HSE06 predicts that a sheet of TiSeS (remark: doubtful: it includes the strain energy of another functional's geometry) has a ΔE_mix vs. isostructural 2D TiS2 and 2D TiSe2 of -1.148 meV atom⁻¹.